DFT results

With DFT-HSE06, we obtain for Ga-site Sn in YRhInGa4 (P4/mmm, no. 123) (1 in 16) a ΔE_sub of 0.50 eV.
With DFT (LDA), we obtain for Bi substituting for P in Ta3AsP2 (P-6m2) (1 in 8) (remark: doubtful: it includes the strain energy of another functional's geometry) a ΔE_sub of 4.30 eV.
Calculations on Nb-site Ta (site 1 of 2) in Nb2WMo4 (R3m, no. 160) (1 in 8) with DFT-PBEsol yield a ΔE_sub of -0.12 eV.
Calculations on C-site Cl (next to 6 Ti) in Ti3TaGa2C2 (P3m1, no. 156) (1 in 8) with AM05 (remark: doubtful: it includes the strain energy of another functional's geometry) yield a ΔE_sub of 1.57 eV.